CdHgSeTe (space group R3m) by PET-OMAD-S (machine-learned potential) -> enthalpy of formation -0.31 eV/atom
CdO6SeTi (space group P312, No. 149), on the lattice of CdTiTeO6 by r2SCAN (remark: without LO-TO splitting) -> maximum zone-center phonon frequency (no LO-TO splitting) 662 1/cm
Al4Ti5Y (space group P4/mmm, No. 123) by r²SCAN+D3(BJ)-ATM -> enthalpy of formation -0.26 eV/atom
HfSiTa (space group Fmmm, No. 69) by PET-OMAD-S (machine-learned potential) -> modulus of rigidity (Hill average) 95.27 GPa, VRH Young's modulus 238.8 GPa, ν_VRH 0.253, longitudinal acoustic velocity (polycrystalline average) 4.760 km s⁻¹, aggregate shear-wave velocity VS 2.737 km s⁻¹, θD^el 352.9 K
ordered HgS0.2Se0.2Te0.6 (space group R3m, No. 160), -2% uniaxial strain along [0001] by LDA -> atomic volume 30.6 Å^3/atom
CoPd3Si8 (space group Cmmm) by PBEsol -> electrical resistivity at 300 K 20.3 μΩ-cm
Lu6CoRhNi4 (space group I4/mmm) by r2SCAN -> atomic volume 17.8 Å^3/atom
Fe2Ni2Al (space group R-3m) by PET-OMat-S (machine-learned potential) -> enthalpy of formation -0.23 eV/atom
ordered CrIn0.5Ga0.5O4 (space group Imm2, No. 44) by r2SCAN -> density ρ 5.572 g/cm^3, average nearest-neighbour interatomic distance 1.866 Å, a-axis lattice constant 6.395 Å, unit-cell parameter b 6.461 Å, unit-cell parameter c 6.010 Å, average distance from the Cr site to its 6 nearest neighbors 1.884 Å
Sc4S (space group R-3m), at 2 GPa by PBEsol -> softest optical mode frequency at q = 0 (negative if unstable) 82.21 1/cm
ordered In0.5Al0.5P0.75As0.25 (space group R3m, No. 160), +2% uniaxial strain along [0001] by r2SCAN -> a-axis lattice constant 4.034 Å, unit-cell parameter c 40.70 Å, density ρ 3.921 g/cm^3, average nearest-neighbour interatomic distance 2.457 Å, minimum distance from In to its nearest neighbors 2.524 Å, longest In bond length in the first coordination shell 2.591 Å
BiSbSnTe4 (space group R3m, No. 160) by HSE06 -> calculated energy band gap 0.65 eV
Au2CdGeTe4 (space group I-42m, No. 121) by HSE06 -> atomic volume 31.6 Å^3/atom
ClCsF2 (space group R-3m, No. 166) by r²SCAN+D4 -> atomic volume 29.0 Å^3/atom
Fe3GaN (space group Pm-3m, No. 221) by HSEsol (remark: doubtful) -> calculated minimum direct energy gap 0.709 eV
Ag2BeSe4Ti (space group I-42m, No. 121) by PBEsol -> θD^el 172.7 K